Computed values

crystal; system; method; remark; core-level O 1s binding energy (from the vacuum level of the adsorbate-free surface, calibrated to one measured line) [eV]; core-level O 1s binding-energy shift (relative to the substrate's own line) [eV]
hydroxylated monoclinic ZrO2(-111), with 4.5 bridging OH per nm²; "O atom (bonded to C and Hf, and to Zr of the surface; one of 2 alike) of intact adsorbed Hf(OMe)4, coverage 0.75 per nm²"; PBEsol ΔSCF on r2SCAN+rVV10 geometries; "its lab check passed, but had no case like this; a bond of the surface opens"; 536.34; 1.51